Calculated properties

formula; space group; method; electron mass (along b) [m_e]; electron mass (at 8° from [101]) [m_e]; electron mass (at 2° from [10−1]) [m_e]
Na4P2Se6; C2/m; r²SCAN+rVV10; 0.40; 0.49; 1.6